| Crystal | Space group | System | Functional | Result |
|---|---|---|---|---|
| Au₆CuV | Pmmm, orthorhombic | silver on the copper site (Ag(Cu)), sublattice concentration 1/4 | HSE12 | DOS near E_F (about ±0.4 eV) 0.286 states/eV per atom; M_tot per cell 0.000 μ_B; largest atomic spin magnetic moment 2.636 μ_B |
| Bi₃Co₂MnS₆ | C2/m, monoclinic | - | DFT-PBEsol | formation energy per atom -0.4 eV atom⁻¹ |